With revTPSS, we obtain for RbNiO6I (P312) (at 6 GPa) a hole effective mass (harmonic mean over directions) of 3.600 m_0.
Calculations on BaCaGeS4 (No. 11) with HSE yield a computed min. direct gap of 3.688 eV.
With PET-OMat-S (machine-learned potential), we obtain for Mg3La3RuPd2 (P-62m) a bulk modulus B0 of 60 GPa.
Calculations on LaCo2Ga2 (P4/nmm) with HSE yield a heat of formation of -0.14 eV/atom.